At the r2SCAN+U level, Li2MgVF6 (space group #146) shows a net spin moment of 0.3 μB per atom.

According to r2SCAN+rVV10, C6H5AsN2S2 (space group #2) has a Bader partial charge averaged over C sites of -0.10 e, a Bader partial charge averaged over H sites of 0.07 e, a Bader partial charge averaged over As sites of 1.07 e, a Bader partial charge averaged over N sites of -1.45 e and a Bader partial charge averaged over S sites of 1.05 e.

According to r2SCAN+U, FrMnAtO6 (space group P312) has a nearest-neighbour bond length d(Mn–O) of 1.91 Å, a nearest-neighbour bond length d(At–O) of 2.01 Å and a nearest-neighbour bond length d(Fr–O) of 3.12 Å.

At the r²SCAN level, Mg3In4Bi (space group #12) shows a N(E_F) including spin-orbit coupling of 0.42 per eV per atom.

According to r²SCAN, Sc4GaC2S (space group #187) has an electronic DOS at the Fermi energy of 0.33 per eV per atom.

According to r2SCAN+rVV10 shifted to the HSE06 gap, C7H8O2S (space group #14) has a RI at 589 nm (20° from the c axis) of 1.69, a b-axis refractive index at 589 nm of 1.76 and a n(589 nm) at 41° from the a axis of 1.87.

According to r2SCAN+U, NaTl2MoF6 (space group #225) has an E_VBM − E_VBM(opposite spin) of 1.80 eV and a CBM offset between the two spin channels of 0.13 eV.

At the r²SCAN level, Zr2RuAl3 (space group R-3m) shows an unscreened intraband plasma energy of 3.60 eV, a minimum principal-axis bare plasma energy ħω_p,min of 3.25 eV, a lowest plasmon frequency of 17.52 eV, a Q_LSP (−ε′/ε″) at 633 nm of 0.24, a solar absorptance at zero transmittance of 40 % and a T_lum (film thickness 10 nm) of 27 %.